Simulation summary

## YScO3 in #161, (11-20) slab, 11.1 Å film
PBEsol results
electron affinity: 2.2 eV

## TaNbAsP in Imm2, (010) surface, 3.4 Å film
PBEsol results
electron affinity: 4.7 eV